| Crystal | Space group | System | Functional | Volume [Å³ per atom] |
|---|---|---|---|---|
| trigonal W₂MoHfS₈ | P3m1 | - | PBE+D3(BJ) | 18.3 |
| In3AlB2N6 | Amm2 | - | rev-vdW-DF2 | 15.2 |
| Cd2SeSO8 | Amm2 | - | DFT-PBE | 14.5 |
| TiVGe2Si2 | F222 | - | MACE-MPA-0 (machine-learned potential) | 14.4 |
| WMoS2Se2 | P3m1 | - | CHGNet 0.3.0+D3(BJ) (machine-learned potential) | 18.6 |
| Zn2SSe | P4/mmm | at 2 GPa | DFT (LDA) | 16.3 |
| CuCd2GaS4 | Cm | - | DFT-PBE | 22.6 |
| monoclinic Ag₂Fe₂B₂O₇ | Cc | - | PBE+U | 14.7 |